Computed values

[PBEsol ΔSCF on r²SCAN+rVV10 geometries] fluorinated monoclinic HfO2(001), with 7.6 bridging F per nm², Cl atom (bonded to Al, and to Hf of the surface; one of 2 alike) of intact adsorbed AlCl3, coverage 0.95 per nm² (remark: its lab check passed, but had no case like this; one of several forms of this termination; the surface is metastable, as it has a lower form): core-level Cl 2p3/2 binding energy (from the vacuum level of the adsorbate-free surface, calibrated to one measured line) = 204.81 eV
[B3LYP-D4/C-PCM with 12 explicit outer waters] [Au(C3H4N2)2]⁺(aq), linear, singlet, ligand bound by 2 ring N, protonated at ring N ×2; ligand, in any protonation state: pyrazole: mean bond length from Au to the ligand's ring N = 2.027 Å, number of hydrogen bonds donated to the outer waters = 2, number of hydrogen bonds accepted from the outer waters = 0.00